{"formula": "amorphous HfO2 film on amorphous SiO2", "case": "Hf atom (bonded to 6 O at 1.98 to 2.20 Å; 3.7 Å from the defect's centre; 3.5 Å into the amorphous HfO2 from the interface) at interstitial H (charge +1; 4.0 Å into the amorphous HfO2 from the interface) in a stack", "xc": "r2SCAN ΔSCF on HSE06 geometries", "remark": "atoms' shifts narrowly missed their lab check; one small model of the interface; includes a wider rearrangement of the stack; the frozen core made Hf's shifts 21% too large in test molecules", "ΔBE(Hf 4f) vs. the interior mean of defect-free amorphous HfO2 [eV]": 0.14}
{"formula": "monoclinic HfO2(010) between W(110) electrodes with 5.6 more O per nm²", "case": "Hf atom (bonded to 8 O at 2.01 to 2.36 Å; bonded to the added O; 3.1 Å into the monoclinic HfO2(010) from the electrode's outer plane) at interstitial O (1.3 Å outside the electrode's outer plane) in a stack", "xc": "r2SCAN ΔSCF", "remark": "atoms' shifts narrowly missed their lab check; one small model of the interface; a final state screened by an electron from the metal, up to 1 eV under the poorly screened one; the frozen core made Hf's shifts 21% too large in test molecules", "defect-induced shift in the Hf 4f binding energy of the same atom [eV]": 0.56}
{"formula": "low quartz (SiO2)", "case": "Hf_Si-Na_i pair, charge +1, atom: Hf with 4 O at 1.92 to 1.96 Å, part of the defect", "xc": "r2SCAN ΔSCF", "remark": "such values missed their lab check, which had only other elements; the frozen core may make Hf's shifts 10 to 20% too large", "Hf 4f binding energy minus that of hafnium substituting for silicon in charge state 0 [eV]": 0.90, "initial-state contribution to the Hf 4f core-level shift relative to substitutional Hf on the Si site in charge state 0 [eV]": 0.91, "Hf 4f XPS shift due to final-state effects (referenced to hafnium substituting for silicon in the 0 charge state) [eV]": -0.01}
{"formula": "β-Si3N4", "sg": "P63/m", "case": "B on Si's site next to Hf on Si's site, charge -1, atom: Hf with 5 N at 1.97 to 2.60 Å, part of the defect", "xc": "r2SCAN ΔSCF", "remark": "such values missed their lab check, which had only other elements; the frozen core may make Hf's shifts 10 to 20% too large", "Hf 4f binding energy minus that of hafnium substituting for silicon in charge state 0 [eV]": -0.57, "initial-state contribution to the Hf 4f core-level shift relative to substitutional Hf on the Si site in charge state 0 [eV]": -0.55, "Hf 4f XPS shift due to final-state effects (referenced to hafnium substituting for silicon in the 0 charge state) [eV]": -0.02}
{"formula": "HfO2-on-SiO2 dielectric stack on the (001) surface of silicon", "case": "Hf atom (bonded to 5 O at 1.98 to 2.29 Å; 2.1 Å from the defect's centre; 1.2 Å into the amorphous HfO2 from the SiO2/HfO2 interface nearest the channel's upper face) at an O vacancy (charge 0; 2.7 Å into the amorphous HfO2 from the SiO2/HfO2 interface nearest the channel's upper face) in a stack", "xc": "HSE06 ΔSCF", "remark": "atoms' shifts narrowly missed their lab check; one small model of the interface; a final state kept from drawing electrons into an empty level; the frozen core made Hf's shifts 21% too large in test molecules", "ΔBE(Hf 4f) vs. the interior mean of defect-free amorphous HfO2 [eV]": -0.87}
{"formula": "monoclinic HfO2", "sg": "P2_1/c", "case": "Sc_Hf-Vac_O pair, charge -1, on the O site with 4 Hf at 2.14 to 2.25 Å, atom: Hf with 6 O at 2.05 to 2.21 Å, 2.1 Å from the defect", "xc": "r2SCAN ΔSCF", "remark": "such values missed their lab check, which had only other elements; the frozen core may make Hf's shifts 10 to 20% too large", "ΔEB(Hf 4f) relative to the perfect crystal [eV]": -0.95, "initial-state component of the hafnium 4f XPS chemical shift, referenced to the defect-free host [eV]": -0.52, "final-state contribution to the Hf 4f core-level shift relative to the perfect crystal [eV]": -0.43}
{"formula": "HfO2/Ge(001) stack", "case": "Hf atom (bonded to 6 O at 1.95 to 2.40 Å and 1 F at 2.43 Å; bonded to the added F; 2.2 Å into the amorphous HfO2 from the interface) at a Ge dangling bond (backed by three Ge) with added F (charge 0; at the interface) in a stack", "xc": "r2SCAN ΔSCF on HSE06 geometries", "remark": "atoms' shifts narrowly missed their lab check; one small model of the interface; the frozen core made Hf's shifts 21% too large in test molecules", "ΔBE(Hf 4f) vs. the interior mean of defect-free amorphous HfO2 [eV]": 0.60}
{"formula": "amorphous HfO2 film on amorphous In3GaZn2O8", "case": "Hf atom (bonded to 5 O at 2.01 to 2.13 Å; 2.3 Å from the defect's centre; 1.0 Å into the amorphous HfO2 from the interface) at an O vacancy (charge 0; 0.4 Å into the amorphous HfO2 from the interface) in a stack", "xc": "HSE06 ΔSCF", "remark": "atoms' shifts narrowly missed their lab check; one small model of the interface; the frozen core made Hf's shifts 21% too large in test molecules", "defect-induced shift in the Hf 4f binding energy of the same atom [eV]": -0.16}
{"formula": "β-Ga2O3", "case": "Hf_Ga-Li_Ga pair, charge -1, on the Ga site with 6 O at 1.94 to 2.07 Å, atom: Hf with 6 O at 1.94 to 2.24 Å, part of the defect", "xc": "r2SCAN ΔSCF", "remark": "such values missed their lab check, which had only other elements; the frozen core may make Hf's shifts 10 to 20% too large", "Hf 4f binding energy minus that of hafnium substituting for gallium in charge state +1 [eV]": -1.10, "initial-state contribution to the Hf 4f core-level shift relative to substitutional Hf on the Ga site in charge state +1 [eV]": -1.12, "Hf 4f XPS shift due to final-state effects (referenced to hafnium substituting for gallium in the +1 charge state) [eV]": 0.02}
{"formula": "o-phase Hf0.5Zr0.5O2 MIM stack with TiN(111) as both electrodes", "case": "Hf atom (bonded to 4 O at 2.00 to 2.17 Å, 1 H at 2.24 Å and 1 Ti at 2.96 Å; bonded to the added H; 2.8 Å into the orthorhombic Hf0.5Zr0.5O2 from the electrode's outer plane that the polarization points away from) at interstitial H (1.8 Å into the orthorhombic Hf0.5Zr0.5O2 from the electrode's outer plane that the polarization points away from) in a stack", "xc": "r2SCAN ΔSCF", "remark": "atoms' shifts narrowly missed their lab check; one small model of the interface; the stack's own moments are left out; without the defect, a final state screened by an electron from the metal, up to 1 eV under the poorly screened one; a final state screened by an electron from the metal, up to 1 eV under the poorly screened one; the frozen core made Hf's shifts 21% too large in test molecules", "defect-induced shift in the Hf 4f binding energy of the same atom [eV]": -0.02}
{"formula": "rhombohedral AlLaO3", "sg": "R-3c", "case": "Hf_Al-Vac_Al pair, charge -2, atom: Hf with 6 O at 1.96 to 2.03 Å, part of the defect", "xc": "HSE06 ΔSCF on r2SCAN geometries", "remark": "such values missed their lab check, which had only other elements; the frozen core may make Hf's shifts 10 to 20% too large", "Hf 4f binding energy minus that of hafnium substituting for aluminum in charge state +1 [eV]": -0.55}
{"formula": "ZrHfO4", "sg": "Pc", "case": "La_Hf-H_i pair, polar orthorhombic phase, Hf and Zr in alternate (001) planes, charge -2, atom: Hf with 7 O at 2.10 to 2.30 Å and 1 H at 2.15 Å, 2.2 Å from the defect", "xc": "PBEsol ΔSCF on r2SCAN geometries", "remark": "such values missed their lab check, which had only other elements; the frozen core may make Hf's shifts 10 to 20% too large", "ΔEB(Hf 4f) relative to the perfect crystal [eV]": -0.29}
{"formula": "orthorhombic Hf0.5Zr0.5O2(100) on amorphous SiO2", "case": "Hf atom (bonded to 6 O at 2.02 to 2.16 Å; 2.4 Å from the defect's centre; 3.9 Å into the orthorhombic Hf0.5Zr0.5O2 from the interface) at an O vacancy (charge +2; 4.5 Å into the orthorhombic Hf0.5Zr0.5O2 from the interface) in a stack", "xc": "HSE06 ΔSCF", "remark": "atoms' shifts narrowly missed their lab check; one small model of the interface; the alloy is an ordered stand-in; includes a wider rearrangement of the stack; the frozen core made Hf's shifts 21% too large in test molecules", "defect-induced shift in the Hf 4f binding energy of the same atom [eV]": 0.41}
{"formula": "amorphous HfO2 sandwiched between TiN(001) electrodes", "case": "Hf atom (bonded to 5 O at 2.02 to 2.19 Å, 1 F at 2.24 Å and 1 N at 2.70 Å; bonded to the added F; 2.7 Å into the amorphous HfO2 from the electrode's outer plane) at interstitial F (1.7 Å into the amorphous HfO2 from the electrode's outer plane) in a stack", "xc": "r2SCAN ΔSCF", "remark": "atoms' shifts narrowly missed their lab check; one small model of the interface; the stack has a lower, rebuilt form; includes a wider rearrangement of the stack; atoms move off their sites; without the defect, a final state screened by an electron from the metal, up to 1 eV under the poorly screened one; a final state screened by an electron from the metal, up to 1 eV under the poorly screened one; the frozen core made Hf's shifts 21% too large in test molecules", "defect-induced shift in the Hf 4f binding energy of the same atom [eV]": 1.25}
{"formula": "amorphous HfO2 film on amorphous InGaZnO4", "case": "Hf atom (bonded to 6 O at 2.00 to 2.20 Å; 2.5 Å from the defect's centre; 4.9 Å into the amorphous HfO2 from the interface) at an O vacancy (charge +2; 3.3 Å into the amorphous HfO2 from the interface) in a stack", "xc": "r2SCAN ΔSCF on HSE06 geometries", "remark": "atoms' shifts narrowly missed their lab check; one small model of the interface; the frozen core made Hf's shifts 21% too large in test molecules", "defect-induced shift in the Hf 4f binding energy of the same atom [eV]": 0.32}
{"formula": "A-La2O3", "case": "Hf_La-H_i pair, charge 0, on the O site with 4 La at 2.37 to 2.45 Å, atom: Hf with 6 O at 2.09 to 2.18 Å, part of the defect", "xc": "HSE06 ΔSCF on r2SCAN geometries", "remark": "such values missed their lab check, which had only other elements; the frozen core may make Hf's shifts 10 to 20% too large", "Hf 4f binding energy minus that of hafnium substituting for lanthanum in charge state +1 [eV]": -0.13}